DFT results

Calculations on tetragonal B2 C1 Ca1 [P4_2/mbc] with r2SCAN yield an average volume per atom of 11 Å³/atom.
Calculations on orthorhombic H2 O5 Pa2 [Cmmm] with r2SCAN yield an average volume per atom of 15 Å³/atom.